CuAg3Br4 (space group P-43m, No. 215) was studied in r2SCAN+D4, where its electron effective mass equals 0.21 m_e.

Pb4S2SeTe (space group P2/m, No. 10) was studied in HSE06@PBE, where its calculated maximum gap around the Fermi energy equals 0.701 eV and its calculated energy separation between the highest filled and lowest empty states equals 0.701 eV.